DFT results

Q: What does LAK on r2SCAN geometries give for an O atom (bonded to 1 In, 2 Ga and 1 Zn; 2.79 Å from the defect) at interstitial H (charge -1; as a hydroxyl; nearest metals Ga at 2.4 Å, In at 2.5 Å, Zn at 2.6 Å, In at 2.7 Å and Zn at 2.7 Å) in amorphous InGaZnO$_4$ cooled from the melt at 270 K/ps (remark: such values missed their lab check; a learned potential made the glass; it may ionize in a larger cell; metals trap two of the electrons, and in HSE06 such forms are almost never as stable as charge +1; includes a lasting rearrangement of the glass)?
A: The quadrupole coupling C_Q of ¹⁷O is 2.32 MHz.